Computed values

| compound | space group | case | method | result |
|---|---|---|---|---|
| SiO2 | P6222 | +1.5% uniaxial strain along [1-100] | BKS (force field) | energy difference ΔE with respect to the unstrained lattice 1.310 meV per atom; uniaxial stress σ (positive in tension) 2.058 GPa |
| orthorhombic ordered Mg0.875Zn0.125O | Cmmm | -2.25% uniaxial strain along [100] | DFT-LDA | energy difference ΔE with respect to the unstrained lattice 5.023 meV per atom; uniaxial stress σ (positive in tension) -7.755 GPa |
| Ge4Si | Imma | +3% biaxial strain in the (001) plane | GFN1-xTB (tight binding) | energy difference ΔE with respect to the unstrained lattice 13.70 meV per atom; average in-plane stress (tensile positive) 2.942 GPa |
| monoclinic TaWS4 | Cm | +3.6% uniaxial strain along [100], other dimensions held | PBE+D3(BJ) | energy difference ΔE with respect to the unstrained lattice 3.428 meV per atom; uniaxial stress σ (positive in tension) 1.709 GPa |
| Ag2PbO2 | C2/c | -4.5% biaxial strain in the (001) plane, other dimensions held | CHGNet 0.3.0 (machine-learned potential) | energy difference ΔE with respect to the unstrained lattice 20.13 meV per atom; average in-plane stress (tensile positive) -4.372 GPa |
| marcasite ferrous disulfide | Pnnm | +1% biaxial strain in the (001) plane | PET-MAD-S 1.6 (machine-learned potential) | energy difference ΔE with respect to the unstrained lattice 2.970 meV per atom; average in-plane stress (tensile positive) 3.487 GPa |
| GeSiO4 | Cmmm | +2% biaxial strain in the (001) plane | rigid-ion Morse (force field) | energy difference ΔE with respect to the unstrained lattice 9.523 meV per atom; average in-plane stress (tensile positive) 8.101 GPa |
| Sb2Se2Te | - | nanosheet, -1.5% biaxial strain in its plane | DFT-LDA | energy difference ΔE with respect to the unstrained lattice 4.002 meV per atom; mean in-plane stress (σxx + σyy)/2 (negative in compression) -1.540 N/m |
| orthorhombic ordered Ge0.125Si0.875 | Amm2 | +0.5% biaxial strain in the (100) plane | GFN1-xTB (tight binding) | energy difference ΔE with respect to the unstrained lattice 0.571 meV per atom; average in-plane stress (tensile positive) 0.813 GPa |
| tetragonal ordered In0.5Al0.5P | P-4m2 | -0.5% uniaxial strain along [001] | SevenNet-0 (machine-learned potential) | energy difference ΔE with respect to the unstrained lattice 0.118 meV per atom; uniaxial stress σ (positive in tension) -0.322 GPa |
| monoclinic Si2GeO6 | C2 | +1.6% biaxial strain in the (010) plane, other dimensions held | DFT (PBE) | energy difference ΔE with respect to the unstrained lattice 2.256 meV per atom; average in-plane stress (tensile positive) 1.616 GPa |
| orthorhombic ordered In0.5Ga0.5N | Pmn21 | +2% biaxial strain in the (001) plane | PET-OMat-S (machine-learned potential) | energy difference ΔE with respect to the unstrained lattice 9.944 meV per atom; average in-plane stress (tensile positive) 5.575 GPa |
| orthorhombic Al3P2As | Imm2 | -1.5% uniaxial strain along [001] | DFT (PBEsol) | energy difference ΔE with respect to the unstrained lattice 1.163 meV per atom; uniaxial stress σ (positive in tension) -1.131 GPa |
| rhombohedral CsLaS2 | R-3m | +3% shear strain between [0001] and [1-100] | DFT (PBE) | energy difference ΔE with respect to the unstrained lattice 1.764 meV per atom; tangential stress 0.583 GPa |
| Sn2SiGe3 | Cm | +1% uniaxial strain along [010] | GFN1-xTB (tight binding) | energy difference ΔE with respect to the unstrained lattice 0.552 meV per atom; uniaxial stress σ (positive in tension) 0.598 GPa |
| orthorhombic ordered Hf0.25Zr0.75O2 | Pmm2 | +1.5% biaxial strain in the (010) plane, other dimensions held | DFT (PBE) | energy difference ΔE with respect to the unstrained lattice 5.279 meV per atom; average in-plane stress (tensile positive) 4.661 GPa |